First-principles data

Compound & Case & Method & Remark & Result \\
\hline
fluorine-terminated m-HfO$_2$(-111) with a F surface density of 18.3 nm⁻² & ligand transfer F* + B(OCH3)3 → OCH3* + BF(OCH3)2, which hands OCH3 to a top Hf atom (originally bonded to 5 F and 3 O), 1.31 nm^2 surface supercell & RPBE//r2SCAN+rVV10 & r2SCAN+rVV10 missed its lab check on barriers; a higher saddle may lie on the way; the barrier may be largely the molecule's release from another site; the starting site has a lower form; the surface is metastable, as it has a lower form & ΔE‡ relative to the adsorbed state 0.60 eV; TS energy relative to separated reactants 1.44 eV \\
amorphous phase of In-Ga-Zn-O with 2:3:1 cation stoichiometry & In atom (bonded to 6 O; 3.97 Å from the defect) at an O vacancy with one H 3.4 Å away (charge -1; as H on metal; the missing O was bonded to 2 In, 1 Ga and 1 Zn; the metals nearest to the vacant site are In at 1.5 Å, In at 1.8 Å, In at 2.6 Å, In at 2.8 Å and Ga at 3.4 Å) & r²SCAN & such values missed their lab check, which had only other elements; a learned potential made the glass; metals trap two of the electrons, and in HSE06 such forms are almost never as stable as charge +1 & ¹¹⁵In NQCC (C_Q) 234 MHz; electric field gradient asymmetry parameter 0.80 \\
bare Cu$_2$O (111) substrate & Hf atom (bonded to 3 N and 5 C, and to O of the surface) of intact adsorbed HfCp(NMe2)3, adsorbate coverage of 0.81 per nm² & r2SCAN ΔSCF on r2SCAN+rVV10 geometries & not checked against measurements; another termination may be more stable; the surface is metastable, as it has a lower form; partly dissociated, with a bond stretched by over 18%; less sure, as electrons probably drifted into a level that the hole pulls down; less sure for a transition metal in a compound & Hf 4f7/2 XPS chemical shift relative to hafnium bonded to 3 N and 5 C in gaseous cyclopentadienyl tris(dimethylamino)hafnium 0.83 eV; final-state (screening) part of the Hf 4f7/2 shift (relative to Hf bonded to 3 N and 5 C in gaseous HfCp(NMe2)3) -1.44 eV \\
(010)-oriented β-Ga$_2$O$_3$ with a hydroxylated surface (terminal OH: 5.8 × 10¹⁴ cm⁻², bridging OH: 5.8 × 10¹⁴ cm⁻²) & surface Ga atom (bonded to 4 O, and to O of the adsorbate; 1.9 Å below the adsorbate-free surface's top heavy atom) beside the adsorbed product of the step OH* + H2O2 → OOH* + H2O, adsorbate coverage of 0.73 per nm² & r2SCAN ΔSCF on r2SCAN+rVV10 geometries & its lab check passed, but had no case like this; its calibration, in a metal, may not carry over; the product may have lower forms & binding energy E$_b$ of the gallium 2p3/2 level with respect to the vacuum level of the surface without adsorbates (calibrated to one measured line) 1122.53 eV \\